{"formula": "BeWO4", "sg": "F-43m", "case": "(110) surface", "xc": "r²SCAN", "surface energy γ [J/m²]": 0.38}
{"formula": "Cd₁₄GeSe₁₆", "sg": "I4̄2m", "case": "interstitial Cu (Cuᵢ)", "xc": "r²SCAN+rVV10", "remark": "may include the filling of a band", "interstitial copper binding energy [eV]": 0.30}